| Crystal | Space group | Functional | Atomic volume [Å³/atom] |
|---|---|---|---|
| K3Fe2CoF9 | P4/mmm | PBE+U | 14 |